Within PET-OMAD-S (machine-learned potential), La5ScAs6 in C2/m is found to have a B0 of 62 GPa.

Within PET-MAD-S 1.6 (machine-learned potential), Cd₄AgAl₃ in P4/mmm is found to have a B0 of 73 GPa.

TlHF₂ in R-3m was studied in GGA-PBEsol, where its B0 equals 25 GPa.

Au₄Sn₂BiSb in Cccm was studied in PET-MAD-S 1.6 (machine-learned potential), where its B0 equals 82 GPa.

Within GGA-PBEsol, SrRh2Si2 in I4/mmm is found to have a B0 of 109 GPa.

Within PET-OMAD-S (machine-learned potential), Ga₃Al₂P₄Sb in Imm2 is found to have a B0 of 72 GPa.

Within r²SCAN, GaAl₄BP₆ in P3m1 is found to have a B0 of 95 GPa.

Within r²SCAN, Ta₂FeCu in P4/mmm is found to have a B0 of 208 GPa.